Calculated properties

rhombohedral CsPS$_2$ (space group R-3m, #166) by MACE-MPA-0 (machine-learned potential) (remark: without LO-TO splitting) => highest Γ-point phonon frequency 294 cm^-1
rhombohedral SrNiBr$_6$ (space group R-3m, #166), cell parameters taken from RaNiBr$_6$ by HSE (remark: without LO-TO splitting) => highest Γ-point phonon frequency 276 cm^-1